According to HSE, CsRbAlGaS4 in C2 (remark: doubtful: it includes the strain energy of another functional's geometry) has an energy of mixing from CsRbAl2S4 and CsRbGa2S4 in the C2 structure of 0.990 meV/atom.